DFT results

GaAs [F-43m], P on Ga's site at the Ga core of the 90° Shockley partial, Burgers vector 1/6⟨112⟩, line along ⟨110⟩, glide plane (111), core structure: glide set, with the double-period reconstruction, one defect per 16.0 Å of line by DFT-r2SCAN => nearest-neighbor distance of P in bulk, q = +2 2.39 angstrom, Lowdin charge of P, bulk defect in charge state +2 0.32 e
hexagonal SiC [P63mc, No. 186], substitutional P on the Si site at the Si-core 90° Shockley partial in the basal plane, 4H polytype, Burgers vector 1/3⟨1-100⟩, line along ⟨11-20⟩, glide plane (0001), core structure: glide set, with the single-period reconstruction, one defect per 12.3 Å of line by DFT-r2SCAN => nearest-neighbor distance of P in bulk, q = +1 1.82 angstrom, Lowdin charge of P, bulk defect in charge state +1 1.30 e